Computed values

Within DFT-HSE06, patrónite (vanadium tetrasulphide) is found to have a calculated VBM–CBM gap of 2.5 eV. Experimentally, it has a band gap of 1.0 eV (approximate).
Ag2HgSiTe3Se (Cm) was studied in QSGW, where its calculated VBM–CBM gap equals 1.3 eV.
Within DFT-HSE06, Ga2SnO4 (Ama2) is found to have a calculated VBM–CBM gap of 4.2 eV.
Within G0W0 with spin-orbit coupling, Ag<sub>2</sub>GeTe<sub>2</sub>S (Cmc2<sub>1</sub>) is found to have a calculated VBM–CBM gap of 0.7 eV.